Calculated properties

RbNaLi2S2 [P4mm] | GGA-PBEsol | birefringence (ne − no): -0.022
Ba2MgS2I2 [I4/mmm] | GGA-PBEsol | electron band mass: 0.48 mₑ